Computed values

- Ni31Si12 [P321], neutral Si vacancy defect (Vac_Si) (site 5 of 5), simulation box of 43 atoms: MVS density of states within about 0.4 eV of the Fermi level 0.728 states/eV per atom
- Co2Al5 [P6_3/mmc], Pd substituting for Al (Pd_Al) (next to 6 Al and 6 Co), 1 of 20 replaced: r2SCAN+rVV10 density of states within about 0.4 eV of the Fermi level 0.357 states/eV per atom
- Ni2AuSn4 [R-3m], Mg substituting for Au, 1 in 4: PBEsol density of states within about 0.4 eV of the Fermi level 0.379 states/eV per atom
- LaPd8Cu4 [C2/m], Cd substituting for Pd (Cd_Pd) (12-fold site), 1 of 16 replaced: HSE06 density of states within about 0.4 eV of the Fermi level 0.246 states/eV per atom
- YZn12 [C2/m], Ga substituting for Zn (Ga_Zn) (site 3 of 3), 1 of 24 replaced: SOGGA density of states within about 0.4 eV of the Fermi level 0.214 states/eV per atom
- SnSi4CGe4 [I-4m2]: PBEsol density of states within about 0.4 eV of the Fermi level 0.183 states/eV per atom
- TaWIr6 [P4/mmm]: r2SCAN+SOC density of states within about 0.4 eV of the Fermi level 0.436 states/eV per atom
- SrCa5Ag6 [P2/m], neutral Ag vacancy defect (Vac_Ag) (next to 6 Ag, 6 Ca and 2 Sr), simulation box of 24 atoms: PBEsol density of states within about 0.4 eV of the Fermi level 0.689 states/eV per atom
- D022 VAl3 [I4/mmm], Ge substituting for V, 1 in 9: r2SCAN density of states within about 0.4 eV of the Fermi level 0.381 states/eV per atom
- L12 Fe3Ga, Cr substituting for Ga (Cr_Ga), 1 of 8 replaced: AM05 (remark: doubtful) density of states within about 0.4 eV of the Fermi level 0.757 states/eV per atom, spin polarisation near the Fermi level -40.71 %, net spin moment of the cell 52.53 μB, largest spin moment on one atom 2.559 μB
- SrCaInN [Cmcm], Mg substituting for Ca (Mg_Ca), 1 of 8 replaced: PBEsol density of states within about 0.4 eV of the Fermi level 0.311 states/eV per atom
- HfNi6Sb [P4/mmm]: r2SCAN density of states within about 0.4 eV of the Fermi level 0.518 states/eV per atom
- Mg7CuPb4 [Imm2], close pair: HSE06 density of states within about 0.4 eV of the Fermi level 0.179 states/eV per atom
- Sc5Ti3N8 [R-3m], neutral N vacancy defect (Vac_N) (next to 4 Sc and 2 Ti), simulation box of 32 atoms: r2SCAN density of states within about 0.4 eV of the Fermi level 0.288 states/eV per atom
- Ti5V3Al2N6 [P3m1]: r2SCAN+SOC density of states within about 0.4 eV of the Fermi level 0.521 states/eV per atom
- Ca4MgSn3 [C2/c], neutral Ca on the Sn site (Ca_Sn) (next to 8 Ca and 2 Sn), simulation box of 32 atoms: PBEsol (remark: doubtful) density of states within about 0.4 eV of the Fermi level 0.304 states/eV per atom
- CoCuSnBi [P3m1], neutral Cu vacancy defect (Vac_Cu), simulation box of 36 atoms: PBEsol density of states within about 0.4 eV of the Fermi level 0.668 states/eV per atom
- Heusler TiPd2Sn [Fm-3m], Pt substituting for Pd (Pt_Pd), 1 of 16 replaced: HSE06 density of states within about 0.4 eV of the Fermi level 0.424 states/eV per atom
- Ti6Rh7Al16 [Fm-3m], vanadium substituting for Ti, 1 of 6 replaced: r2SCAN density of states within about 0.4 eV of the Fermi level 0.447 states/eV per atom
- AgSn2 [I4/mmm], neutral Sn vacancy defect (Vac_Sn), simulation box of 27 atoms: HSE03 density of states within about 0.4 eV of the Fermi level 0.371 states/eV per atom
- Y6Si2AsTe3 [P-1], neutral Te vacancy defect (Vac_Te) (site 2 of 2), simulation box of 36 atoms: r2SCAN+D3(BJ)+SOC density of states within about 0.4 eV of the Fermi level 0.297 states/eV per atom
- Sr2Au3Ga6 [P31m], neutral Ga vacancy (3-fold site), 33-atom cell: HSE06 density of states within about 0.4 eV of the Fermi level 0.338 states/eV per atom
- BaPd3Ga4 [P4/mmm], Au substituting for Pd (Au_Pd) (8-fold site), doped with 8.33% gold: SG4 density of states within about 0.4 eV of the Fermi level 0.458 states/eV per atom
- ZrZn3 [P6_3/mmc], W substituting for Zr (W_Zr), 1 of 6 replaced: r2SCAN density of states within about 0.4 eV of the Fermi level 0.377 states/eV per atom
- La5Ge2Te [Fmmm], neutral Ge on the Te site (Ge_Te), simulation box of 32 atoms: r2SCAN+SOC density of states within about 0.4 eV of the Fermi level 1.038 states/eV per atom
- CrRu3 [P6_3/mmc]: rev-vdW-DF2 density of states within about 0.4 eV of the Fermi level 1.076 states/eV per atom
- Ni2InO4 [I41/amd]: HSE06 (remark: doubtful: the cell's symmetry or starting geometry may have kept it from a lower structure) density of states within about 0.4 eV of the Fermi level 0.157 states/eV per atom, spin polarisation near the Fermi level 100 %, largest spin moment on one atom 1.457 μB
- Heusler TaCo2Al, Cd substituting for Al (Cd_Al), 1 of 8 replaced: PBEsol density of states within about 0.4 eV of the Fermi level 0.543 states/eV per atom, net spin moment of the cell 14.71 μB, largest spin moment on one atom 0.951 μB
- Sc8Se3S4 [C2/m], N substituting for S (N_S) (site 3 of 3), 1 of 8 replaced: GAM density of states within about 0.4 eV of the Fermi level 0.522 states/eV per atom
- La2Cu2O5 [Pbam], Cd substituting for Cu (Cd_Cu), 1 of 8 replaced: r2SCAN density of states within about 0.4 eV of the Fermi level 0.219 states/eV per atom
- C49 TiSi2 [Cmcm], Sb substituting for Si (12-fold site), 1 in 36: r2SCAN density of states within about 0.4 eV of the Fermi level 0.288 states/eV per atom
- ZrMoHfTaC2N2 [C2/m]: r2SCAN+rVV10 density of states within about 0.4 eV of the Fermi level 0.315 states/eV per atom